First-principles data

According to HSE06, O interstitial in the interfacial region of amorphous Al2O3 on the (-201) surface of β-Ga2O3 (0.7 Å into the β-Ga2O3 from interface 1, bonded to 3 Ga at charge +1, bonded to 3 Ga at charge -2) (remark: one site in one model; the defect moves or rebonds away from this site; this method missed its lab check) has an ε(+1/0) − E_VBM(β-Ga2O3) of 1.34 eV, a transition level below conduction band of β-Ga2O3 (+1/0) of 2.86 eV, a defect level (+1/0) above EV of a-Al2O3 of 0.65 eV and a CTL (+1/0) depth below the a-Al2O3 CBM of 4.79 eV.